| crystal | symmetry | theory | remark | result |
|---|---|---|---|---|
| monoclinic Ba2 Ga1 Pt6 Sn1 | C2/m, monoclinic | DFT-r2SCAN | - | real part of the dielectric function at 633 nm 2.6; imaginary part of the dielectric constant at a wavelength of 633 nm 20 |
| rhombohedral F1 Ho1 O1 | R-3m, rhombohedral | DFT-HSE06 | 4f levels left out | calculated direct band gap 6.77 eV |